Computed values

Within HSE, tungsten incorporated on the molybdenum sublattice (WMo) in tetragonal MoO₄Sn (I4₁md, no. 109) (on 1 of 4 sublattice sites) (remark: not the ground state) is found to have an electronic density of states near the Fermi level (within about 0.4 eV) of 0.035 states/eV per atom, a DOS spin polarization near E_F of 99.50 %, a net spin magnetization integrated over the cell of 8 Bohr magnetons and a largest single-site spin moment (m_max) of 1.751 Bohr magnetons.
Within BEEF-vdW, rhombohedral Co₆Ru (R3̄m, no. 166) is found to have an electronic density of states near the Fermi level (within about 0.4 eV) of 1.239 states/eV per atom, a DOS spin polarization near E_F of -48.45 % and a largest single-site spin moment (m_max) of 1.665 Bohr magnetons.
Within r2SCAN+SOC, neutral aluminum on the germanium site (AlGe) in tetragonal Al₃Au₄GeSr₂ (P4̄m2, no. 115) (supercell of 40 atoms) is found to have an electronic density of states near the Fermi level (within about 0.4 eV) of 0.394 states/eV per atom.
Within HSE, cubic BaS₃Sn (Pm3̄m, no. 221) is found to have an electronic density of states near the Fermi level (within about 0.4 eV) of 0.331 states/eV per atom.
Within r2SCAN+D3(BJ), copper incorporated on the platinum sublattice (CuPt) in tetragonal PdPtSn₄ (P4/mmm, no. 123) (on 1 of 4 sublattice sites) is found to have an electronic density of states near the Fermi level (within about 0.4 eV) of 0.347 states/eV per atom.
Within MS0, Ge substituting for Bi in MgAgBi (P4/nmm) (1 in 8) is found to have an electronic density of states near the Fermi level (within about 0.4 eV) of 0.229 states/eV per atom.
Within SOGGA, tetragonal Co₂Si₂Zr (I4/mmm, no. 139) is found to have an electronic density of states near the Fermi level (within about 0.4 eV) of 0.561 states/eV per atom.
Within SOGGA, a neutral missing magnesium atom (VMg) (next to 7 Mg and 7 Pd) in rhombohedral Mg₄Pd₃ (R3̄, no. 148) (supercell of 28 atoms) (remark: doubtful: a label or description may not fit the structure that was computed) is found to have an electronic density of states near the Fermi level (within about 0.4 eV) of 0.398 states/eV per atom.
A neutral interstitial carbon atom (Cᵢ) in hexagonal Hf₁₀In₃Sb₃ (P6̄2m, no. 189) (supercell of 32 atoms) was studied in HSE, where its electronic density of states near the Fermi level (within about 0.4 eV) equals 0.441 states/eV per atom.
Silver incorporated on the platinum sublattice (AgPt) (8-fold site) in tetragonal AsPt₃Y (I4mm, no. 107) (on 1 of 15 sublattice sites) was studied in HSE, where its electronic density of states near the Fermi level (within about 0.4 eV) equals 0.363 states/eV per atom.
Zirconium incorporated on the tungsten sublattice (Zr_W) in rhombohedral C₄Ti₂VW (R3̄m, no. 166) (on 1 of 4 sublattice sites) was studied in HSE, where its electronic density of states near the Fermi level (within about 0.4 eV) equals 0.285 states/eV per atom.
A neutral missing tin atom (VSn) (10-fold site) in rhombohedral Ni₃Sn₄ (R3̄m, no. 166) (supercell of 28 atoms) was studied in vdW-DF3-opt2, where its electronic density of states near the Fermi level (within about 0.4 eV) equals 0.463 states/eV per atom.
Within GGA-PBEsol, Re substituting for W (site 1 of 3) in W3Rh5 (Amm2) (1 in 12) is found to have an electronic density of states near the Fermi level (within about 0.4 eV) of 0.750 states/eV per atom.
Within DFT-LDA, tetragonal B₂Ti₃ (P4/mbm, no. 127) is found to have an electronic density of states near the Fermi level (within about 0.4 eV) of 0.981 states/eV per atom.
monoclinic IrSi₂Ti₂ (C2/m, no. 12) was studied in r²SCAN, where its electronic density of states near the Fermi level (within about 0.4 eV) equals 0.590 states/eV per atom.
Within GGA-PBEsol, cubic CuS (copper(II) sulfide) (F4̄3m, no. 216) is found to have an electronic density of states near the Fermi level (within about 0.4 eV) of 0.738 states/eV per atom.
Within GGA-PBEsol, neutral aluminum on the tin site (AlSn) in tetragonal Al₂La₅Sn (I4/mcm, no. 140) (supercell of 32 atoms) is found to have an electronic density of states near the Fermi level (within about 0.4 eV) of 1.197 states/eV per atom.
Within r2SCAN-L, neutral ruthenium on the rhodium site (RuRh) (site 2 of 2) in tetragonal Al₆CoRh₃Ru₂ (I4/mmm, no. 139) (supercell of 24 atoms) is found to have an electronic density of states near the Fermi level (within about 0.4 eV) of 0.336 states/eV per atom.
tetragonal AgAl₄Cu₃La₂ (P4̄m2, no. 115) was studied in DFT-LDA, where its electronic density of states near the Fermi level (within about 0.4 eV) equals 0.671 states/eV per atom.
Within AM05, monoclinic CaSr₂Zn₉ (C2/m, no. 12) is found to have an electronic density of states near the Fermi level (within about 0.4 eV) of 0.469 states/eV per atom.
Within optB88-vdW, cobalt incorporated on the nickel sublattice (CoNi) in orthorhombic CuIrNiS₄ (Imma, no. 74) (on 1 of 4 sublattice sites) is found to have an electronic density of states near the Fermi level (within about 0.4 eV) of 0.512 states/eV per atom.
Within DFT-LDA, orthorhombic As₃TeY₄ (Pmmm, no. 47) is found to have an electronic density of states near the Fermi level (within about 0.4 eV) of 0.248 states/eV per atom.
Within HSE, gold incorporated on the silver sublattice (AuAg) (13-fold site) in monoclinic AgCu₂ (C2/m, no. 12) (on 1 of 12 sublattice sites) is found to have an electronic density of states near the Fermi level (within about 0.4 eV) of 0.241 states/eV per atom.
cubic Fe₁₁Si₅ (Pm3̄m, no. 221) was studied in GGA-PBEsol, where its electronic density of states near the Fermi level (within about 0.4 eV) equals 0.774 states/eV per atom, its DOS spin polarization near E_F equals 39.66 % and its largest single-site spin moment (m_max) equals 2.562 Bohr magnetons.